DFT results

## orthorhombic TlHfO₅As (space group Pna2₁)
r²SCAN results
volume: 17 Å³/atom

## monoclinic Zr₂N₂Po (space group P2₁/c)
r²SCAN results
volume: 19 Å³/atom

## trigonal ZnSrLiNaAs₂ (space group P3m1)
r²SCAN+rVV10 results
volume: 21 Å³/atom

## cubic Hf₁₅CuC₆N₁₀ (space group Im-3m), NSP calculation
r²SCAN results
volume: 12 Å³/atom

## tetragonal iron(III) antimonate (space group I4₁md)
HSE06 results
volume: 11 Å³/atom

## rhombohedral Mo₃N₄ (space group R-3m)
r²SCAN+rVV10 results
volume: 10 Å³/atom

## BaAgCuSe2 (space group Pnma)
r²SCAN results
volume: 24 Å³/atom

## trigonal SnZr₃B₅ (space group P-3m1)
r²SCAN results
volume: 12 Å³/atom

## hexagonal Hf₉RbN₁₀ (space group P-6m2)
r²SCAN results
volume: 12 Å³/atom

## monoclinic PaGaSr₂O₆ (space group P2₁/c), NSP calculation
r²SCAN results
volume: 14 Å³/atom

## triclinic AlBi₂YSr₄O₁₂ (space group P-1)
r²SCAN+rVV10 results
volume: 14 Å³/atom

## monoclinic Zn₂MgTe₃ (space group Cc)
HSEsol results
volume: 30 Å³/atom